DFT results

r2SCAN meta-GGA run on Ca2Ta2O7 in Fd-3m finished: shortest Ta–O distance = 1.97 Å, shortest Ca–O distance = 2.26 Å